First-principles data

Formula  Space group  System  Theory  Remark  Result
TiFeCoAl  F-43m, no. 216  calculated at 600 K  DFT-r2SCAN  -  third-order force as a percentage of the second-order force for classical thermal displacements 12; 4ph percentage of the scattering rate of heat-carrying modes 13; coherences' conductivity κ$_C$ as a percentage of total lattice thermal conductivity 0.00
CaMgAg  Pnma, no. 62  -  DFT-r2SCAN  -  TCR at 300 K 0.36 % per K; volume resistivity at 77 K 2.1 uOhm cm; electrical resistivity ρ at 300 K of a 8 nm wire oriented along the most favourable of the three axes 20 uOhm cm; current-weighted MFP at 300 K 13 nm; Drude relaxation time at 300 K 18 fs; κ$_e$ (Wiedemann–Franz, 300 K) 60 W/(m·K)
sodalite-type Mg$_4$P$_6$N$_{12}$S  -  hole carriers  r2SCAN with spin–orbit coupling  The holes are so heavy that they may hop rather than move in bands, which the calculation assumes  Seebeck coefficient (1e+18 cm⁻³ doping, 600 K) 855 uV/K; Seebeck coefficient (1e+19 cm⁻³ doping, 600 K) 656 uV/K; Seebeck coefficient (1e+20 cm⁻³ doping, 600 K) 458 uV/K; Seebeck coefficient (1e+21 cm⁻³ doping, 600 K) 258 uV/K
Ag$_2$CdGeO$_4$  I-4, no. 82  electron carriers  HSE06 with spin–orbit coupling  -  Seebeck coefficient (1e+18 cm⁻³ doping, 300 K) -329 uV/K; Seebeck coefficient (1e+19 cm⁻³ doping, 300 K) -148 uV/K; Seebeck coefficient (1e+20 cm⁻³ doping, 300 K) -40 uV/K
CuGa5O8  F-43m  at 600 K  DFT-r2SCAN  -  third-order force as a percentage of the second-order force for classical thermal displacements 23; 4ph percentage of the scattering rate of heat-carrying modes 20; coherences' conductivity κ$_C$ as a percentage of total lattice thermal conductivity 30
LiMoRuGa  F-43m, no. 216  -  DFT-r2SCAN  -  √⟨u²⟩ per Cartesian component for Li at 0 K 0.077 angstrom; √⟨u²⟩ per Cartesian component for Mo at 0 K 0.032 angstrom; √⟨u²⟩ per Cartesian component for Ru at 0 K 0.032 angstrom; √⟨u²⟩ per Cartesian component for Ga at 0 K 0.039 angstrom
Bi$_2$FeTiO$_6$  P1, no. 1  -  r2SCAN+U and HSE06  signs depend on the cell's orientation  piezoelectric stress coefficient e$_{21}$ 1.29 C m⁻²; piezoelectric stress coefficient e$_{22}$ -2.86 C m⁻²; piezoelectric stress coefficient e$_{23}$ -0.13 C m⁻²; piezoelectric stress coefficient e$_{24}$ 1.61 C m⁻²; piezoelectric stress coefficient e$_{25}$ -0.78 C m⁻²; piezoelectric stress coefficient e$_{26}$ -0.07 C m⁻²
GeSiS$_3$  P2$_1$/c, no. 14  calculated at 300 K  r2SCAN+rVV10  -  phonon thermal conductivity in the a direction inside one 100 nm grain 0.77 W/(m·K); lattice thermal conductivity along the b axis within a single 100 nm grain 0.82 W/(m·K); c-axis lattice thermal conductivity of a single 100 nm grain 2.5 W/(m·K)